formula  symmetry  functional  conduction band edge spin splitting [eV]
CaCr3Cs4I12  Im-3, cubic  r²SCAN  2.24
O4TaV  I41md, tetragonal  r2SCAN+rVV10  0.84
Fe9Li7O16  P1, triclinic  r2SCAN+U  0.05
CdCl2-type cobalt chloride  -  r2SCAN+rVV10  0.00
Na2NiTiO4  P2/m  r²SCAN  0.00
sodium ferrite  Fd-3m, cubic  r2SCAN+U  0.00
Fe2Mn5S8  C2, monoclinic  r2SCAN+rVV10  0.71
Br7FeTe  P1, triclinic  r2SCAN+rVV10  0.00